Simulation summary

amorphous SiO2 with 4.1 Si-CH3 per nm², P atom (in a molecule with no bond to the surface; bonded to 3 O and C) of intact adsorbed BuPO3H2, coverage 0.69 per nm²; r2SCAN+rVV10 (remark: one small patch, and a learned potential made the glass); min. P-O bond distance: 1.47 Å; longest P–O bond length: 1.60 Å; bond distance R(P–C): 1.79 Å; height z (z = 0 at the top heavy atom of the adsorbate-free surface): -0.6 Å